HLE16 gives As substituting for S (site 2 of 3) in Zn8S3Se2Te3 (Pm) (1 in 6) a calculated widest gap near the Fermi level of 2.034 eV and a calculated gap between filled and empty levels of 0.000 eV.